Relaxed structures from a DFT study of Ni(dmap)2 adsorbed on Al/Ni-terminated NiAl(110) precovered with 1.8 dmap per nm²

They can include metastable forms and reference structures, such as a clean host or a free molecule. Learned potentials proposed many of the starting structures, and made any amorphous part.

A slab (Al56C25H60N5Ni57O5), relaxed in rev-vdW-DF2 with the first 56 atoms held:
208
Lattice="14.112 0 0 -4.704 11.6418 0 0 0 32.5" pbc="T T F"
Ni 0 0 6
Ni 7.056 0 6
Al 4.704 0.832 6
Al 11.76 0.832 6
Ni 2.352 1.663 6
Ni 9.408 1.663 6
Al 0 2.495 6
Al 7.056 2.495 6
Ni 4.704 3.326 6
Ni 11.76 3.326 6
Al 2.352 4.158 6
Al 9.408 4.158 6
Ni 0 4.989 6
Ni 7.056 4.989 6
Al -2.352 5.821 6
Al 4.704 5.821 6
Ni 2.352 6.652 6
Ni 9.408 6.652 6
Al 0 7.484 6
Al 7.056 7.484 6
Ni -2.352 8.316 6
Ni 4.704 8.316 6
Al 2.352 9.147 6
Al 9.408 9.147 6
Ni 0 9.979 6
Ni 7.056 9.979 6
Al -2.352 10.81 6
Al 4.704 10.81 6
Ni 3.528 0 8.037
Ni 10.584 0 8.037
Al 1.176 0.832 8.037
Al 8.232 0.832 8.037
Ni 5.88 1.663 8.037
Ni 12.936 1.663 8.037
Al 3.528 2.495 8.037
Al 10.584 2.495 8.037
Ni 1.176 3.326 8.037
Ni 8.232 3.326 8.037
Al -1.176 4.158 8.037
Al 5.88 4.158 8.037
Ni 3.528 4.989 8.037
Ni 10.584 4.989 8.037
Al 1.176 5.821 8.037
Al 8.232 5.821 8.037
Ni -1.176 6.652 8.037
Ni 5.88 6.652 8.037
Al 3.528 7.484 8.037
Al 10.584 7.484 8.037
Ni 1.176 8.316 8.037
Ni 8.232 8.316 8.037
Al -1.176 9.147 8.037
Al 5.88 9.147 8.037
Ni -3.528 9.979 8.037
Ni 3.528 9.979 8.037
Al 1.176 10.81 8.037
Al 8.232 10.81 8.037
Al 4.695 0.829 10.045
Ni 2.37 1.674 10.033
Al 0.031 2.528 10.013
Al 2.356 4.162 10.036
Ni -0.014 5.016 10.038
Ni 7.062 4.975 10.038
Ni 2.349 6.679 10.001
Al 7.05 7.47 10.043
Ni 4.687 8.292 10.017
Al 9.407 9.139 10.047
Al 2.362 9.155 10.04
Ni 0.001 9.98 10.043
Ni 2.345 11.625 10.019
Ni 14.091 0.018 10.054
Al 11.752 0.828 10.105
Ni 9.431 1.663 10.094
Al 7.052 2.484 10.078
Ni 11.75 3.317 10.058
Al 9.421 4.161 10.062
Al 4.705 5.801 10.063
Al 11.747 5.833 10.07
Ni 9.414 6.663 10.057
Al -0.016 7.5 10.071
Ni 7.057 9.991 10.096
Al -2.343 10.829 10.062
Al 4.689 10.805 10.065
Ni 4.691 3.302 10.181
Ni -2.368 8.319 10.159
Ni 13.058 1.77 11.903
Ni 3.468 4.992 11.938
Ni 1.236 8.337 11.944
Ni -3.559 9.996 11.935
Ni 3.563 0.087 12.019
Ni 5.842 1.569 11.955
Ni 1.24 3.335 11.968
Ni 8.272 3.319 11.975
Ni 10.578 5.045 12.006
Ni -1.147 6.574 11.99
Ni 5.885 6.618 11.983
Ni 8.215 8.312 11.956
Ni 3.509 9.938 11.995
Ni 5.761 11.631 12.008
Al 1.214 0.836 12.123
Al -1.16 4.169 12.129
Al 1.203 5.818 12.118
Al 5.836 9.073 12.096
Al 8.182 0.821 12.164
Al 5.919 4.154 12.241
Al 8.234 5.81 12.157
Al 3.535 7.451 12.2
Al -1.157 9.242 12.19
Al 1.176 10.787 12.197
Al 8.273 10.765 12.232
Al 10.624 2.529 12.347
Al 10.529 7.548 12.614
Al 3.497 2.522 12.767
O -1.75 7.968 13.492
O 7.205 11.465 13.545
O 4.968 3.443 13.716
H 0.62 7.529 14.633
N 10.857 2.264 14.743
H 0.945 3.339 14.703
H 9.623 0.577 14.761
H 12.97 2.145 14.765
H -3.268 9.731 14.843
H 1.315 1.006 14.946
H 8.828 2.811 14.888
H 12.302 3.78 14.932
H 9.973 4.161 14.852
H -0.287 6.032 14.939
H 8.088 7.364 14.891
N 10.165 7.714 14.921
C -1.493 7.838 14.916
H 9.096 9.519 14.878
H 5.467 9.88 14.899
C 6.924 11.478 14.932
N 2.831 2.469 15.042
H 2.961 0.359 15.13
C 4.877 3.841 15.093
H 2.228 4.506 15.051
H 4.34 4.806 15.131
C 10.571 0.898 15.23
C 12.164 2.73 15.229
H 6.832 4.757 15.164
H 9.085 5.919 15.151
H 11.424 6.072 15.197
C -0.207 7.096 15.218
H 7.115 9.329 15.241
H 0.509 10.067 15.232
C 9.806 3.154 15.256
C 1.834 3.519 15.325
H -1.418 8.862 15.327
C 10.036 9.136 15.29
H 1.543 11.519 15.264
C 2.283 1.163 15.447
C 8.984 6.983 15.401
C 6.397 10.134 15.433
H 12.569 0.08 15.47
C -2.717 7.136 15.487
H 2.278 8.769 15.507
H 6.798 3.052 15.695
C 6.25 4.006 15.719
H 4.69 1.822 15.75
C 4.082 2.739 15.774
H 3.583 9.919 15.883
C 0.926 10.844 15.886
H 3.338 6.656 16.021
H 10.421 0.933 16.331
H 12.222 2.654 16.335
H 0.052 7.19 16.286
H 4.902 7.487 16.254
C 2.771 9.315 16.325
H 9.811 3.174 16.366
H 1.563 3.512 16.4
H 10.044 9.253 16.392
H 0.109 11.39 16.371
H 2.136 1.121 16.544
H 8.87 7.094 16.498
H 6.191 10.17 16.516
H -2.718 7.206 16.595
H 3.871 2.991 16.834
H 6.154 4.339 16.765
C 3.981 7.157 16.763
N 1.748 10.217 16.939
H 7.712 0.285 17.079
C 3.223 8.324 17.387
H 4.25 6.427 17.542
C 2.39 11.288 17.738
O 2.073 7.859 18.052
H 3.913 8.841 18.102
H 6.304 0.247 18.208
Ni 0.739 9.126 18.158
H -0.886 6.508 18.269
O -0.617 10.383 18.253
H -3.287 10.456 18.311
H 3.025 10.846 18.516
H -2.167 8.289 18.77
H 2.072 0.31 19.023
H 0.72 6.264 19.012
C -0.294 6.645 19.183
C -2.778 10.876 19.193
C -1.423 10.2 19.383
N -0.206 8.087 19.496
C -1.565 8.698 19.598
H -0.779 6.104 20.015
H -3.425 10.749 20.075
H -0.951 10.645 20.295
H 1.561 7.85 20.607
H -2.039 8.417 20.559
C 0.552 8.251 20.76
H 0.619 9.315 21.018
H 0.046 7.707 21.58

A slab (Al56C25H60N5Ni57O5), relaxed in rev-vdW-DF2 with the first 56 atoms held:
208
Lattice="14.112 0 0 -4.704 11.6418 0 0 0 32.5" pbc="T T F"
Ni 0 0 6
Ni 7.056 0 6
Al 4.704 0.832 6
Al 11.76 0.832 6
Ni 2.352 1.663 6
Ni 9.408 1.663 6
Al 0 2.495 6
Al 7.056 2.495 6
Ni 4.704 3.326 6
Ni 11.76 3.326 6
Al 2.352 4.158 6
Al 9.408 4.158 6
Ni 0 4.989 6
Ni 7.056 4.989 6
Al -2.352 5.821 6
Al 4.704 5.821 6
Ni 2.352 6.652 6
Ni 9.408 6.652 6
Al 0 7.484 6
Al 7.056 7.484 6
Ni -2.352 8.316 6
Ni 4.704 8.316 6
Al 2.352 9.147 6
Al 9.408 9.147 6
Ni 0 9.979 6
Ni 7.056 9.979 6
Al -2.352 10.81 6
Al 4.704 10.81 6
Ni 3.528 0 8.037
Ni 10.584 0 8.037
Al 1.176 0.832 8.037
Al 8.232 0.832 8.037
Ni 5.88 1.663 8.037
Ni 12.936 1.663 8.037
Al 3.528 2.495 8.037
Al 10.584 2.495 8.037
Ni 1.176 3.326 8.037
Ni 8.232 3.326 8.037
Al -1.176 4.158 8.037
Al 5.88 4.158 8.037
Ni 3.528 4.989 8.037
Ni 10.584 4.989 8.037
Al 1.176 5.821 8.037
Al 8.232 5.821 8.037
Ni -1.176 6.652 8.037
Ni 5.88 6.652 8.037
Al 3.528 7.484 8.037
Al 10.584 7.484 8.037
Ni 1.176 8.316 8.037
Ni 8.232 8.316 8.037
Al -1.176 9.147 8.037
Al 5.88 9.147 8.037
Ni -3.528 9.979 8.037
Ni 3.528 9.979 8.037
Al 1.176 10.81 8.037
Al 8.232 10.81 8.037
Ni -0.004 0.014 10.016
Ni 2.355 1.656 10.034
Al 0.011 2.495 10.036
Al 7.052 2.495 10.042
Ni 4.698 3.321 10.016
Ni 11.76 3.299 10.02
Al 9.406 4.154 10.048
Ni 7.051 5.005 10.002
Al 11.733 5.792 10.006
Ni 9.417 6.657 10.037
Al 9.402 9.141 10.044
Ni 0.015 9.992 10.026
Ni 7.049 9.978 10.041
Ni 7.075 0.017 10.052
Al 4.713 0.835 10.052
Al 11.741 0.821 10.083
Al 2.35 4.158 10.057
Ni 0.008 4.989 10.076
Al 4.702 5.828 10.051
Al 0.003 7.487 10.122
Al 7.066 7.496 10.056
Ni 4.7 8.308 10.055
Al 2.382 9.171 10.05
Al -2.35 10.8 10.078
Al 4.701 10.811 10.078
Ni 9.384 1.643 10.156
Ni 2.365 6.678 10.171
Ni -2.373 8.293 10.151
Ni 12.997 1.659 11.942
Ni 8.181 3.347 11.925
Ni -1.325 6.508 11.894
Ni -3.614 9.973 11.944
Ni 3.562 0.036 11.98
Ni 5.893 1.694 11.97
Ni 1.175 3.295 11.971
Ni 3.546 4.982 11.951
Ni 10.579 5.021 11.978
Ni 5.896 6.643 11.953
Ni 8.295 8.296 11.991
Ni 1.3 8.426 11.967
Ni 3.547 10.02 12.024
Ni 5.892 11.538 12.014
Al 5.87 4.168 12.148
Al 8.224 5.809 12.118
Al 1.199 0.805 12.192
Al 3.532 2.508 12.18
Al 10.6 2.563 12.16
Al -1.204 4.095 12.173
Al 1.16 5.779 12.232
Al 5.901 9.115 12.161
Al -1.128 9.192 12.152
Al 1.196 10.848 12.153
Al 8.24 10.792 12.163
Al 3.6 7.475 12.458
Al 8.184 0.885 12.627
Al 10.568 7.448 12.699
O 9.945 1.417 13.52
O -2.116 8.51 13.598
O 0.939 6.545 13.841
H 3.237 5.141 14.534
H 1 3.976 14.712
H 5.467 6.139 14.716
N 3.63 7.189 14.74
H 8.094 3.137 14.811
H 5.712 0.47 14.919
N 7.731 1.047 14.944
H 12.323 1.477 14.865
H 6.395 2.668 14.883
H 8.964 5.377 14.893
H 8.132 7.595 14.859
H 5.62 7.905 14.869
C 10.159 1.451 14.951
H 10.711 5.061 14.962
N 10.173 7.103 14.996
H 2.074 8.595 14.959
C -2.163 8.811 15.003
H 3.721 9.252 15.029
C 1.37 6.081 15.104
H 9.192 8.982 15.143
H -2.869 9.653 15.14
H -0.478 10.156 15.086
H 2.164 10.774 15.103
H 6.911 11.496 15.051
C 2.891 5.97 15.183
C 5.031 7.033 15.186
H -0.065 8.426 15.234
C 7.39 2.439 15.287
H 10.088 2.512 15.259
C 3.085 8.414 15.345
H 4.474 11.226 15.322
C 6.652 0.164 15.402
C 11.516 0.909 15.354
H -0.377 4.845 15.411
C 9.907 5.701 15.356
C 9.023 7.931 15.409
C 0.72 4.745 15.453
H -1.939 6.752 15.506
C -0.792 9.196 15.524
C 9.014 0.651 15.551
H 2.824 2.878 15.684
C -2.693 7.545 15.653
H 1.042 6.823 15.865
H 4.325 1.978 16.048
H 1.705 0.973 16.105
H 3.165 5.738 16.231
H 5.067 6.939 16.289
H 11.648 0.989 16.445
H 7.394 2.581 16.387
H 6.539 0.216 16.505
C 3.547 2.636 16.473
H 1.019 4.399 16.458
H 9.829 5.592 16.457
H 8.852 7.842 16.5
H 3.074 8.348 16.45
H 9.163 11.198 16.529
H -0.806 9.294 16.623
H 8.987 0.776 16.653
H -2.852 7.685 16.742
H 3.996 3.558 16.861
H -1.785 11.555 16.896
C 2.172 0.711 17.068
H -4.01 9.948 17.406
C 9.565 10.904 17.511
N 2.855 1.941 17.581
H -1.149 4.314 17.662
C 1.075 0.349 18.057
H 4.649 0.972 18.196
H 8.721 10.751 18.2
O 0.355 1.523 18.32
H 2.394 7.157 18.297
Ni 1.468 2.99 18.425
H 0.326 5.862 18.394
C 3.849 1.604 18.626
H 12.606 2.845 18.613
O 2.579 4.47 18.557
C -1.226 3.904 18.676
H 4.274 2.54 19.01
H -3.156 11.593 18.991
H 12.131 4.472 19.25
N 0.092 3.998 19.34
H 3.797 6.697 19.297
C 2.7 6.766 19.28
H 3.362 1.062 19.445
C 0.576 5.412 19.368
C 2.095 5.383 19.503
H 2.384 7.478 20.059
H 0.058 5.977 20.167
H 2.354 5.065 20.543
H -0.298 2.388 20.629
C -0.019 3.445 20.71
H 0.946 3.529 21.224
H -0.787 4 21.282

A slab (Al56C25H60N5Ni57O5), relaxed in rev-vdW-DF2 with the first 56 atoms held:
208
Lattice="14.112 0 0 -4.704 11.6418 0 0 0 32.5" pbc="T T F"
Ni 0 0 6
Ni 7.056 0 6
Al 4.704 0.832 6
Al 11.76 0.832 6
Ni 2.352 1.663 6
Ni 9.408 1.663 6
Al 0 2.495 6
Al 7.056 2.495 6
Ni 4.704 3.326 6
Ni 11.76 3.326 6
Al 2.352 4.158 6
Al 9.408 4.158 6
Ni 0 4.989 6
Ni 7.056 4.989 6
Al -2.352 5.821 6
Al 4.704 5.821 6
Ni 2.352 6.652 6
Ni 9.408 6.652 6
Al 0 7.484 6
Al 7.056 7.484 6
Ni -2.352 8.316 6
Ni 4.704 8.316 6
Al 2.352 9.147 6
Al 9.408 9.147 6
Ni 0 9.979 6
Ni 7.056 9.979 6
Al -2.352 10.81 6
Al 4.704 10.81 6
Ni 3.528 0 8.037
Ni 10.584 0 8.037
Al 1.176 0.832 8.037
Al 8.232 0.832 8.037
Ni 5.88 1.663 8.037
Ni 12.936 1.663 8.037
Al 3.528 2.495 8.037
Al 10.584 2.495 8.037
Ni 1.176 3.326 8.037
Ni 8.232 3.326 8.037
Al -1.176 4.158 8.037
Al 5.88 4.158 8.037
Ni 3.528 4.989 8.037
Ni 10.584 4.989 8.037
Al 1.176 5.821 8.037
Al 8.232 5.821 8.037
Ni -1.176 6.652 8.037
Ni 5.88 6.652 8.037
Al 3.528 7.484 8.037
Al 10.584 7.484 8.037
Ni 1.176 8.316 8.037
Ni 8.232 8.316 8.037
Al -1.176 9.147 8.037
Al 5.88 9.147 8.037
Ni -3.528 9.979 8.037
Ni 3.528 9.979 8.037
Al 1.176 10.81 8.037
Al 8.232 10.81 8.037
Ni 9.434 1.67 10.028
Al -0.013 2.477 10.044
Ni 11.741 3.288 10.033
Ni 7.081 4.995 10.022
Al 11.725 5.773 10.044
Al 7.069 7.483 10.048
Ni 7.057 9.973 10.019
Al -2.363 10.786 10.037
Ni 9.393 11.631 10.008
Ni 7.07 0.02 10.082
Al 4.718 0.829 10.096
Al 11.754 0.826 10.061
Ni 2.372 1.653 10.091
Al 7.093 2.515 10.072
Ni 4.712 3.302 10.082
Al 2.366 4.135 10.054
Al 9.418 4.148 10.066
Ni -0.002 4.989 10.065
Al 4.723 5.822 10.054
Ni 2.366 6.656 10.136
Ni 9.425 6.655 10.065
Al 0 7.469 10.074
Ni -2.386 8.264 10.059
Ni 4.719 8.318 10.063
Al 2.381 9.135 10.072
Al 9.406 9.133 10.057
Ni 0.021 9.983 10.084
Al 4.728 10.828 10.051
Ni -1.339 6.585 11.92
Ni 10.634 0.031 12.011
Ni 12.89 1.635 11.984
Ni 5.981 1.781 11.996
Ni 1.145 3.269 11.959
Ni 8.357 3.325 12.04
Ni 10.564 4.916 12.019
Ni 3.573 4.979 11.957
Ni 5.922 6.658 11.976
Ni 8.254 8.291 11.974
Ni 1.194 8.362 11.991
Ni -3.556 9.932 11.966
Ni 3.623 10.003 11.975
Ni -1.303 11.611 11.965
Al 1.118 0.781 12.125
Al -1.212 4.105 12.131
Al 5.936 4.189 12.138
Al -1.228 9.121 12.08
Al 1.286 10.727 12.129
Al 8.33 0.86 12.156
Al 1.225 5.676 12.153
Al 8.251 5.81 12.157
Al 5.933 9.158 12.157
Al 8.245 10.78 12.155
Al 3.494 2.517 12.344
Al 3.589 7.479 12.347
Al 10.559 7.441 12.669
Al 10.623 2.487 12.869
O 5.138 0.182 13.324
O 0.77 6.874 13.446
H 12.889 1.769 14.301
O 10.609 7.535 14.445
H 8.396 3.989 14.517
H 3.761 9.568 14.635
C 4.999 0.095 14.745
N 3.514 2.212 14.671
H 1.912 3.586 14.719
N 3.36 7.522 14.687
H 2.049 9.174 14.683
H -3.551 9.596 14.723
H 6.866 11.489 14.679
H 2.88 0.227 14.77
H 1.429 1.887 14.838
O 10.962 2.405 14.789
H 5.485 2.961 14.77
H 2.617 5.578 14.858
H 4.981 6.173 14.867
C 0.917 6.887 14.857
H 5.439 7.882 14.862
H 8.253 8.757 14.884
H 6.696 1.441 15.049
H 4.211 4.168 14.975
H 0.077 10.676 15
H 0.243 4.867 15.127
C 3.027 8.892 15.09
C 3.724 0.822 15.156
C 12.218 1.806 15.19
C 2.183 2.619 15.161
C 4.508 3.143 15.23
H 10.547 4.909 15.16
H -1.059 6.08 15.159
C 2.362 6.581 15.239
C 4.687 7.169 15.229
H 0.629 7.896 15.209
H 4.732 11.185 15.174
H 2.361 11.377 15.239
C 10.378 8.649 15.283
C 6.297 0.493 15.437
C 8.061 4.171 15.549
C -0.026 5.872 15.479
C 11.89 0.387 15.587
H 7.696 5.215 15.624
H 7.248 3.479 15.79
C 8.921 8.633 15.753
H -1.014 3.634 15.902
H 8.047 11.496 16.021
H -1.862 7.995 16.076
C 10.232 4.969 16.208
H 8.685 7.666 16.226
H 3.026 8.99 16.195
C 5.068 11.004 16.204
H 3.658 0.82 16.262
C 12.89 2.629 16.277
H 2.186 2.685 16.267
H 4.575 3.034 16.331
H 2.451 6.569 16.347
H 4.667 7.186 16.338
H 5.539 10.005 16.262
Ni 9.871 2.152 16.372
H 9.825 5.976 16.387
C -2.708 8.596 16.438
H 6.168 0.574 16.528
N 9.188 3.956 16.483
H 8.708 9.425 16.487
N 10.748 0.405 16.556
H -0.273 2.16 16.583
H 0.027 5.894 16.58
H -3.9 11.052 16.61
H 11.091 4.797 16.87
N -2.167 9.89 16.859
H 4.22 11.066 16.899
H 12.243 2.73 17.164
H -3.147 8.052 17.314
H -0.3 9.073 17.358
C -3.179 10.783 17.395
H 7.019 2.75 17.726
H 1.999 0.069 17.75
O 8.84 1.74 17.824
C -1.084 9.701 17.809
C 11.222 0.171 17.942
C 8.71 4.08 17.896
H 8.084 4.988 17.998
H 6.932 10.791 18.016
H -0.638 10.674 18.073
H 12.005 0.892 18.199
C 8.004 2.786 18.254
H -3.74 10.336 18.25
H 9.602 4.186 18.536
H 10.375 0.293 18.626
H -1.417 9.209 18.753
C 7.729 2.662 19.749
H 7.27 1.686 19.96
H 7.043 3.449 20.098
H 8.671 2.729 20.315

A slab (Al56C25H60N5Ni57O5), relaxed in rev-vdW-DF2 with the first 56 atoms held:
208
Lattice="14.112 0 0 -4.704 11.6418 0 0 0 32.5" pbc="T T F"
Ni 0 0 6
Ni 7.056 0 6
Al 4.704 0.832 6
Al 11.76 0.832 6
Ni 2.352 1.663 6
Ni 9.408 1.663 6
Al 0 2.495 6
Al 7.056 2.495 6
Ni 4.704 3.326 6
Ni 11.76 3.326 6
Al 2.352 4.158 6
Al 9.408 4.158 6
Ni 0 4.989 6
Ni 7.056 4.989 6
Al -2.352 5.821 6
Al 4.704 5.821 6
Ni 2.352 6.652 6
Ni 9.408 6.652 6
Al 0 7.484 6
Al 7.056 7.484 6
Ni -2.352 8.316 6
Ni 4.704 8.316 6
Al 2.352 9.147 6
Al 9.408 9.147 6
Ni 0 9.979 6
Ni 7.056 9.979 6
Al -2.352 10.81 6
Al 4.704 10.81 6
Ni 3.528 0 8.037
Ni 10.584 0 8.037
Al 1.176 0.832 8.037
Al 8.232 0.832 8.037
Ni 5.88 1.663 8.037
Ni 12.936 1.663 8.037
Al 3.528 2.495 8.037
Al 10.584 2.495 8.037
Ni 1.176 3.326 8.037
Ni 8.232 3.326 8.037
Al -1.176 4.158 8.037
Al 5.88 4.158 8.037
Ni 3.528 4.989 8.037
Ni 10.584 4.989 8.037
Al 1.176 5.821 8.037
Al 8.232 5.821 8.037
Ni -1.176 6.652 8.037
Ni 5.88 6.652 8.037
Al 3.528 7.484 8.037
Al 10.584 7.484 8.037
Ni 1.176 8.316 8.037
Ni 8.232 8.316 8.037
Al -1.176 9.147 8.037
Al 5.88 9.147 8.037
Ni -3.528 9.979 8.037
Ni 3.528 9.979 8.037
Al 1.176 10.81 8.037
Al 8.232 10.81 8.037
Ni 7.07 0.009 10.04
Ni 2.371 1.684 10.023
Al 0.001 2.507 10.048
Al 7.044 2.482 10.032
Ni 4.703 3.33 10.034
Ni 11.743 3.32 10.032
Al 9.386 4.129 10.049
Ni 7.026 4.991 10.008
Ni 4.7 8.308 10.029
Al 2.389 9.173 10.022
Al 4.704 10.798 10.034
Al 4.719 0.839 10.065
Al 11.752 0.829 10.066
Al 2.354 4.17 10.063
Ni 0.022 5.021 10.106
Al -2.334 5.804 10.065
Al 4.695 5.817 10.065
Ni 2.35 6.655 10.058
Ni 9.394 6.651 10.059
Al 0.003 7.49 10.096
Al 7.034 7.467 10.054
Al 9.415 9.139 10.073
Ni 0.02 9.971 10.05
Ni 7.085 9.961 10.067
Al -2.333 10.837 10.058
Ni 9.394 11.625 10.075
Ni 9.386 1.633 10.159
Ni -2.342 8.322 10.166
Ni 8.125 3.295 11.928
Ni 1.331 8.356 11.915
Ni 5.853 11.562 11.927
Ni 3.577 0.044 12.004
Ni 5.955 1.668 11.993
Ni 12.937 1.672 11.965
Ni 1.188 3.344 11.969
Ni 10.535 4.923 11.956
Ni 3.52 4.984 11.997
Ni -1.15 6.608 12.031
Ni 5.868 6.617 12.005
Ni 8.115 8.287 11.963
Ni 3.565 10.038 11.997
Ni -3.498 10.091 11.952
Al 1.209 0.876 12.12
Al 8.19 5.748 12.133
Al 10.589 7.33 12.111
Al 1.206 10.824 12.128
Al 3.545 2.506 12.184
Al -1.212 4.136 12.153
Al 5.849 4.149 12.195
Al 3.573 7.488 12.163
Al 5.846 9.118 12.169
Al -1.128 9.233 12.21
Al 10.592 2.47 12.275
Al 1.207 5.812 12.41
Al 8.209 10.869 12.357
Al 8.24 0.799 12.775
O 9.933 8.532 13.314
O -1.248 8.079 13.647
O 9.557 1.888 13.77
H 0.703 8.331 14.273
H 7.7 8.709 14.64
N 8.376 10.686 14.628
H 5.553 0.548 14.738
N 1.04 5.841 14.728
C -0.278 8.02 14.701
C 9.831 8.6 14.742
H -3.686 11.253 14.744
H 11.629 0.57 14.783
H 8.291 3.172 14.787
H 1.804 3.872 14.84
H 0.03 3.978 14.812
H 6.27 10.561 14.79
H -0.154 0.942 14.87
H 3.134 5.849 14.933
H -1.045 6.02 14.883
H 9.172 6.54 14.872
H 2.206 10.205 14.946
C 9.134 2.485 15.013
H 10.591 4.074 15.002
H 2.394 7.465 14.968
N 7.638 0.533 15.107
H 6.251 2.137 15.08
H -3.422 9.196 15.098
C 8.523 9.282 15.107
C 0.942 4.446 15.208
C -0.155 6.581 15.216
H 10.899 6.778 15.209
C 7.092 11.193 15.157
C -4.659 11.544 15.166
H 5.633 6.056 15.3
C 2.269 6.423 15.298
H 3.946 10.324 15.262
C 6.29 1.075 15.361
C 9.898 7.209 15.358
H -0.808 10.003 15.386
C 2.968 10.76 15.511
C 10.248 3.273 15.676
H 7.081 7.024 15.711
C -0.659 8.997 15.808
C 8.65 1.315 15.854
H 11.107 2.627 15.918
H 7.13 5.249 15.875
C 6.499 6.14 15.984
H 9.511 0.66 16.057
H 8.389 9.251 16.206
H 0.918 4.429 16.316
H -0.133 6.567 16.326
H -1.591 8.684 16.308
H 7.108 11.182 16.265
H -4.625 11.469 16.27
H 6.026 0.961 16.431
H 2.229 6.386 16.405
H 9.659 7.248 16.432
H 9.873 3.732 16.605
H 0.138 9.049 16.568
H 2.772 10.655 16.598
H 8.244 1.658 16.826
H 4.417 7.514 16.79
H 4.471 4.883 17.026
H 6.561 3.574 17.081
H 5.918 8.385 17.289
N 6.048 6.288 17.391
C 5.26 7.534 17.503
C 5.232 5.105 17.8
C 6.19 3.953 18.064
H 4.68 2.375 18.164
H 10.471 6.167 18.202
O 7.948 8.043 18.313
H 10.014 8.346 18.265
H 8.853 10.547 18.403
H 4.88 7.632 18.527
Ni 7.577 6.245 18.579
H 4.726 5.367 18.743
C 5.495 2.796 18.776
O 7.247 4.45 18.843
H 9.975 4.563 18.816
C 9.126 8.47 18.939
H 6.221 1.997 18.983
C 10.237 5.588 19.103
C 9.038 9.949 19.306
H 5.081 3.14 19.736
H 11.12 5.577 19.769
N 9.077 6.183 19.806
H -4.143 10.309 19.772
H 8.199 10.114 20
C 9.335 7.606 20.175
H 10.34 7.706 20.629
H 8.55 4.361 20.715
H 8.576 7.885 20.923
C 8.797 5.383 21.019
H 7.935 5.814 21.542
H 9.679 5.392 21.686
